1. manganese gallium oxide (space group C2/m), (110) facet, 8.6 Å slab: r2SCAN (remark: not the ground state) ionization energy 4.47 eV
2. Cd4Rb3CsO2Se4 (space group P1): PBEsol volume 27.2 Å³/atom
3. Os-Pd compound Os3Pd4 (space group C2/m): r2SCAN volume 14.5 Å³/atom
4. dicalcium nitride hydride (space group Fd-3m), point defect v(Ca)^0, 32-atom supercell: HSE06 calculated widest gap near the Fermi level 0.803 eV, calculated gap between filled and empty levels 0.723 eV, net spin moment of the cell 2 μB, largest spin moment on one atom 0.440 μB
5. calcium magnesium nickel germanide CaMgNiGe2 (space group I-4m2), point defect Zr(Ca), 1 out of 5: TM density of states within about 0.4 eV of the Fermi level 0.351 states/eV per atom
6. barium zirconium titanium oxide Ba2ZrTiO6 (space group Fm-3m), point defect Nb(Zr), 1 out of 4: HSE06 (remark: doubtful: it includes the strain energy of another functional's geometry) substitution energy 2.69 eV
7. metallic lithium, thin (0001)-oriented layer, thickness of about 15 Å, with substitution of the outermost Li by Mg: HSE06 density of states within about 0.2 eV of the Fermi level 0.434 states/eV per atom
8. barium oxide BaO3 (space group Aea2), (010) facet, 14.3 Å slab: optB88-vdW electron affinity 2.57 eV
9. yttrium molybdenum nitride YMoN3 (space group Ama2): HSE06 lattice constant a 3.731 Å, lattice constant b 14.38 Å, lattice constant c 5.392 Å, density 5.209 g/cm³, mean distance to the nearest neighbour 1.933 Å, shortest distance between two atoms 1.760 Å
10. ZrSnS4 (space group C2/c): PET-OMat-S+D3(BJ) (machine-learned potential) shear modulus (Hill average) 22.93 GPa, Young's modulus (Hill average) 57.72 GPa, Poisson's ratio (Hill average) 0.259
11. scandium triiodide, point defect Y(Sc) in a sheet, 1 out of 8: HSE06 calculated widest gap near the Fermi level 3.399 eV, calculated gap between filled and empty levels 3.399 eV
12. Ca-La-Cu compound Ca2LaCu (space group P4mm): HISS+SOC density of states within about 0.2 eV of the Fermi level 0.987 states/eV per atom, mean Fermi velocity 2.969 10⁵ m/s